Y5InSe4 [I4/m], (001) surface, 8.7 Å film; hybrid DFT (HSE06) (remark: doubtful); CBM depth below vacuum 2.91 eV
SrCa4O5 [C2/m], (010) surface, 5.1 Å film; DFT (r2SCAN); CBM depth below vacuum 1.46 eV
CsSrCl3 [P4/mbm], (100) surface, 11.6 Å film; DFT (PBEsol); CBM depth below vacuum 2.08 eV
(100)-oriented high-temperature barium metagermanate surface, d_slab = 6.8 Å; hybrid DFT (HSE06); CBM depth below vacuum 1.26 eV
ordered ReS0.5Se1.5 [P-1, no. 2], 2D slab, 1L; rVV10; CBM depth below vacuum 4.20 eV
Pb3SnO6 [R-3], (11-20) surface, 8.9 Å film; hybrid DFT (HSE06) (remark: doubtful: the cells may differ in a second way, such as a distortion that only some of them made, so their differences needn't come from the stated change); CBM depth below vacuum 3.97 eV
(010)-oriented As3Ga3InP surface [P1, no. 1], d_slab = 8.1 Å; optPBE-vdW; CBM depth below vacuum 4.05 eV
thorium nitride iodide, Br incorporated on the I sublattice in a sheet, dopant: Br, 25%; DFT (PBEsol); CBM depth below vacuum 3.27 eV
(100)-oriented CsHO surface [Pnma, no. 62], d_slab = 8.8 Å; HISS+SOC; CBM depth below vacuum 0.57 eV
(110)-oriented As2BaCaZn surface [Cmc21, no. 36], d_slab = 16.7 Å; TM; CBM depth below vacuum 1.97 eV
MoS2Te2W [Pm, no. 6], 2D slab, 1L; r²SCAN+D3(BJ) (remark: doubtful); CBM depth below vacuum 4.73 eV
(010)-oriented AgHgIS surface [P212121, no. 19], d_slab = 7.6 Å; DFT (r2SCAN); CBM depth below vacuum 3.89 eV